First-principles data

gaseous GeMe3Br⁻, doublet, in loosely held pieces, anion of: bromotrimethylgermane / ωB97X-D3(BJ) (remark: the ion is at best metastable) / Hirshfeld charge on the Ge atom 0.23 e / Hirshfeld charge on the Br atom -0.76 e / Hirshfeld spin population on the Ge atom 0.71 / Hirshfeld spin population on the Br atom 0.00
bare CoSi2(111), ending in a Si-Co-Si trilayer, C atom (bonded to O and Co) of intact adsorbed CoCp(CO)2, coverage 0.91 per nm² / r2SCAN on r2SCAN+rVV10 geometries (remark: partly dissociated, with a bond stretched by over 18%) / Bader charge of C (ground state) 1.00 e / Bader charge of C (with the core hole, counting its charge) 0.34 e / adsorbate's gain of Bader electrons with the core hole (which overstates the charge transfer) 0.91
3-monolayer-thick MoSe2 film stacked AbA/BcB/AbA, site letters run upward, cations lowercase and anions uppercase, external field D/ε0 measured along the upward surface normal, nuclei fixed / r2SCAN+rVV10 (remark: not checked against measurements) / calculated band gap at -2 V/nm 1.016 eV / calculated band gap at -1 V/nm 1.141 eV / calculated band gap at -0.4 V/nm 1.198 eV / calculated band gap at 0 V/nm 1.203 eV / calculated band gap at 0.4 V/nm 1.198 eV / calculated band gap at 1 V/nm 1.141 eV
Mo(110), with half a layer of O in threefold hollows (2×1), reaction Mo(CO)6 → Mo(CO)5* + CO*, 1.12 nm² cell / r2SCAN+rVV10 (remark: not checked against measurements) / reaction energy (from the separated reactants to the adsorbed products) -1.22 eV
Si* on Ni(111) / rev-vdW-DF2 (remark: this method missed its lab check) / formation energy (against SiH4(g) and H2(g)) -0.85 eV
reaction 1/2 [RhCl(CO)2]2(g) + 3/2 H2O2(g) → Rh(s) + 2 CO2(g) + HCl(g) + H2O(g) / ωB97M(2) with measured sublimation enthalpies (remark: the same calculation in ωB97M-V missed its lab check) / reaction enthalpy at 298 K -5.21 eV
Cl on O's site in amorphous In-Ga-Zn oxide (In:Ga:Zn = 4:2:3), at an O site originally bonded to Ga at 1.82 Å, Zn at 1.97 Å, Zn at 2.02 Å, In at 2.26 Å, Fermi level at the conduction band minimum, against ½Cl2 and ½O2 / DFT (r2SCAN) (remark: a learned potential made the glass; not checked against measurements; one site in one model; in a larger cell the conduction band may take its electrons; includes a lasting rearrangement of the glass) / formation energy (charge -1) 3.48 eV
Lu4Rh7Ge6 (Im-3m), r2SCAN-relaxed structure / LAK / product ρλ of resistivity and mean free path (constant mean free path) 22.0 ×10⁻¹⁶ Ω m²
Si(001)-(2×1):H with one P atom in the nearest like top-layer position not directly bonded to the reaction site, which is itself not part of the H coverage, reaction Cl* + H* → HCl(g) (recombinative desorption) at neighbouring atoms of two dimers in one row (Si-Cl and Si-H), P not H-terminated, 2.36 nm² slab cell / HSE06-D3(BJ)//r2SCAN+rVV10 (remark: not checked against measurements) / reaction energy (to the separated products) 3.13 eV / reaction energy (to the adsorbed products, before desorption) 2.88 eV / desorption energy of the gaseous product 0.25 eV
titanium-doped Hf0.5Zr0.5O2, monoclinic P21/c polymorph, 6.25% cation-site doping, on a (001) polar-phase template at -3% epitaxial strain, in its own energetically favored orientation, one Hf15Zr15Ti2O64 quasirandom configuration / DFT-LDA (remark: not checked against measurements) / shortest edge of the pseudocubic cell 4.827 Å / middle edge of the pseudocubic cell 5.030 Å / longest edge of the pseudocubic cell 5.335 Å
am-SiO2 with a surface OH concentration of 4.1 per nm², Cl atom (in a molecule with no bond to the surface; bonded to Hf; accepting 2 H bonds from O) of intact adsorbed HfCp2Cl2, coverage 0.69 × 10¹⁴ cm⁻² / r2SCAN+rVV10 (remark: one small patch, and a learned potential made the glass; the surface is metastable, as it has a lower form) / bond length Cl-Hf 2.47 Å / shortest hydrogen-bond length from H to its acceptor (accepted from O) 2.19 Å / height above the adsorbate-free surface's top heavy atom -0.7 Å
CH4 on clean InP(110), non-dissociative adsorption, θ = 0.68 nm⁻² / r2SCAN+rVV10 / shortest nonbonded distance from adsorbate C to surface In 3.10 Å / largest change in C-H bond length on adsorption 0.004 Å
parallel-aligned WS2 bilayer with the top layer shifted halfway from AbA BcB to AbA CaC stacking, in-plane lattice strained +4% along both axes, site letters run upward, cations lowercase and anions uppercase / optB86b-vdW (remark: not checked against measurements; sensitive to the choice of valence shells) / energy relative to AbA BcB stacking 16.94 meV per unit cell / interlayer spacing between the facing atomic planes 3.132 Å
the first transition state in the aqueous cleavage of the Y-O bond of Y(OH)F(H2O)-OY(OH)2(H2O) (a cluster model of Y2O3) by F⁻, 3 further explicit waters, etchant at 1 mol/L, a path on which the metal first binds the new group; at this point: Y-F forms / B3LYP-D4/C-PCM / Y-O distance (bond to the leaving group) 2.221 Å / magnitude of the imaginary frequency 84 cm-1 / Y-F distance (forming bond) 3.235 Å / angle between the forming bond and the bond to the leaving group 80 degrees
germanium, barium substitutional, using elemental reference phases for the atomic chemical potentials / hybrid DFT (HSE06) (remark: an unsure finite-size correction; not converged with the cell's size; not checked against measurements) / formation energy with Fermi level in mid gap 2.54 eV / most stable charge with Fermi level in mid gap -1 e / formation energy with Fermi level at valence band top (charge 0) 2.55 eV / formation energy with Fermi level at valence band top (charge -1) 2.92 eV / formation energy with Fermi level at valence band top (charge -2) 3.44 eV
rutile germanium dioxide (P4_2/mnm), tin incorporated on the germanium sublattice, uncharged / hybrid DFT (HSE06) / on-site force constant of Sn (softest direction) 25.4 eV/Å² / on-site force constant of Sn (intermediate direction) 31.0 eV/Å² / on-site force constant of Sn (stiffest direction) 46.1 eV/Å²
a-In-Ga-Zn-O (In:Ga:Zn = 1:4:1) containing an H_i defect, site-averaged value / hybrid DFT (HSE06) (remark: a learned potential made the glass; not checked against measurements) / lowest single-hop barrier (charge +1, the proton moves to another O) 0.69 eV
reaction NiCp(NO)* → Ni(cyclo[CCHCHCHCH])(NO)* + H* on Al/Ni-terminated NiAl(110) / harmonic transition-state theory on r2SCAN+rVV10//rev-vdW-DF2 (remark: the same calculation in rev-vdW-DF2 missed its lab check on barriers) / log10 of the forward rate constant in s⁻¹ (200 °C) -1.8 / log10 of the forward rate constant in s⁻¹ (300 °C) 0.7 / log10 of the forward rate constant in s⁻¹ (400 °C) 2.5 / log10 of the backward rate constant in s⁻¹ (300 °C, per site at unit coverages) 5.7 / log10 of the reaction probability per collision from the gas (300 °C) 0.0
amorphous In-Ga-Zn oxide (In:Ga:Zn = 1:3:6), Zn atom (bonded to 4 O at 1.89 to 2.01 Å), defect-free, quenched sample 4 / r2SCAN with semicore states (remark: such values missed their lab check; a learned potential made the glass) / quadrupole coupling C_Q of ⁶⁷Zn -19.4 MHz
β-silicon nitride, phosphorus incorporated on the silicon sublattice, 1E20 defects/cm3 of charge -1, P shifted off its lattice site (interstitial-like, adjacent vacancy), no phonon scattering by carriers, direction-averaged / r2SCAN + T-matrix and Boltzmann transport (remark: this method missed its lab check on dopants that give free carriers; this method makes the pure crystal's conductivity far too high) / lattice thermal conductivity at 300 K (with only the defect's mass change) 204 W/(m K)
hafnium oxide (001) (P2_1/c), baddeleyite structure, axes a < b < c, β = 100°, 15.6 Å slab, relaxed in the 1×1 cell, cut between atomic planes 0.21 Å apart, with O outermost on both sides, for the O atom 1.64 Å below the outermost atom / DFT (r2SCAN) / outward displacement from the bulk site -0.09 Å / lateral displacement from the bulk site 0.24 Å / Bader charge -1.27 e / shortest O-Hf distance 1.946 Å
gas-phase adduct of W(CO)5 with SiH2Cl2 preceding oxidative addition to form WH(SiHCl2)(CO)5, multiplicity = 1 / PBE0-D3(BJ)//ωB97X-D3(BJ) (remark: not checked against measurements) / enthalpy at 298 K relative to the separated reactants -69.0 kJ/mol
a single W adatom on one layer of pseudomorphic Rh on Ru(0001) / DFT (PBEsol) (remark: not checked against measurements; the added element's arrangement is assumed) / hopping diffusion barrier in the easiest direction 0.570 eV
gaseous IrO, name: iridium monoxide / PBE0-D3(BJ)//ωB97X-D3(BJ) (remark: the doublet is spin-contaminated, so the true gap may differ much; a ground state's spin is unsure) / electronic energy of the doublet relative to the quartet 0.25 eV
magnesium aluminate spinel, indium incorporated on the magnesium sublattice / DFT (r2SCAN) / unpaired electrons (charge +1) 0.0 / unpaired electrons (charge 0) 1 / unpaired electrons (charge -1) 0.0 / local moment on the In atom (charge 0, in its PAW sphere) 0.28 μB
gas-phase electron-impact dissociative ionization InF2I + e⁻ → I⁺ + InF2 + 2e⁻ / B2GP-PLYP-D3(BJ)//ωB97X-D3(BJ) (remark: not checked against measurements) / thermochemical threshold energy at 0 K 12.89 eV
InGaZnO4 (amorphous, quench rate = 270 K/ps), Zn atom (bonded to 4 O; 2.67 Å from the defect) at interstitial H (charge +1; as a hydroxyl; nearest metals In at 2.5 Å, Zn at 2.5 Å, Zn at 2.7 Å, Zn at 2.7 Å and In at 2.7 Å) / DFT (r2SCAN) (remark: not checked against measurements; a learned potential made the glass; without the cell's charged background, about 0.2 eV higher per unit of positive charge; with the core hole its sign may differ) / initial-state Zn 1s binding-energy shift (relative to its element's mean in the defect-free film) 0.09 eV / initial-state Zn 1s binding-energy shift (relative to the same atom without the defect) 0.03 eV
gas-phase dissociation CCl4⁺ (in loosely held pieces) → CCl3 + Cl⁺ / ωB97M-V//ωB97X-D3(BJ) (remark: not checked against measurements) / dissociation energy at 0 K 5.17 eV
the reaction N2* → 2 N* on Al-terminated θ-CuAl2(001) / optB88-vdW//rev-vdW-DF2 (remark: the same calculation in rev-vdW-DF2 missed its lab check) / energy of the transition state relative to the gas-phase reactant 0.09 eV
interstitial H in the near-interface region of a pseudomorphic Al0.5Ga0.5N/GaN(0001) heterostructure, 2.4 Å into the Al0.5Ga0.5N from interface 1, the Ga face, (0001), of GaN against Al0.5Ga0.5N, bonded to 1 N at charge +1, bonded to 2 Al + 1 Ga at charge -1 / DFT (r2SCAN) (remark: one site in one model; its depth differs with its charge; the same calculation in HSE06 missed its lab check) / effective correlation energy U (charge 0) -1.59 eV
BuSH adsorbed on bare Si(100), with buckled dimers (p(2×2)), coverage 0.85 per nm², intact / RPBE-D3//r2SCAN+rVV10 (remark: the same calculation in r2SCAN+rVV10 missed its lab check) / adsorption energy (negative if bound) -1.29 eV
Al(CH3)Cp adsorbed on Al-terminated Al3Ta(110) / rev-vdW-DF2 / shortest bond from adsorbate Al to surface Ta 2.70 Å / shortest bond from adsorbate Al to surface Al 2.73 Å / shortest bond from adsorbate C to surface Al 2.47 Å / longest Al-C bond length within the adsorbate 2.46 Å / longest C-C bond length within the adsorbate 1.45 Å